{"compound": "Zr(CH3NCH2)(N(CH3)2) adsorbed on Al-terminated D023-ZrAl3(110)", "method": "rev-vdW-DF2", "minimum adsorbate–surface Zr–Al distance [Å]": 2.70, "shortest Zr(adsorbate)–Zr(surface) bond length [Å]": 3.63, "minimum adsorbate–surface C–Al distance [Å]": 2.21, "minimum adsorbate–surface N–Al distance [Å]": 1.95, "length of the longest Zr-C bond within the adsorbed species [Å]": 2.72, "length of the longest Zr-N bond within the adsorbed species [Å]": 2.22}